pristine (110) facet of Ta, ordered monolayer of the thiol C6H5F9S (R-SH → RS* + ½ H2, R = 1H,1H,2H,2H-perfluorohexyl), Γ = 3.26 molecules nm⁻², 1/cell
functional: r2SCAN+rVV10 on rev-vdW-DF2 geometries
remark: not checked against measurements
reaction energy per molecule relative to the uncoated surface and gas-phase molecules (negative = favorable): -3.81 eV
bare-surface work function Φ_0: 4.99 eV

pristine In₀.₅Ga₀.₅As (110) facet, S atom (bonded to H and C, and to Ga of the surface) of intact adsorbed EtSH, surface coverage 0.69 nm⁻²
functional: HSE06 ΔSCF on r2SCAN+rVV10 geometries
remark: not checked against measurements; the alloy is an ordered stand-in
S 2p3/2 core-level shift relative to S bonded to H and C in gas-phase ethanethiol: -0.67 eV